DFT results

a free-standing (001) film of 6 cation layers cut from polar orthorhombic (Pca21) ZrO2, polar axis c, 1×2 cell, with 2 × (OH⁻ added on the positive face and H⁺ added on the negative face), doped with 1 Hf for Zr per 53 Å² cell, dopants in the outermost cation layer at the polarization's negative face; r2SCAN+rVV10 (remark: not checked against measurements); average effective coordination number of Hf 5.7; average bond length around hafnium 2.084 angstrom; average q_Bader(Hf) 2.62 e; mean bond-vector change far from the dopant atoms 0.00 angstrom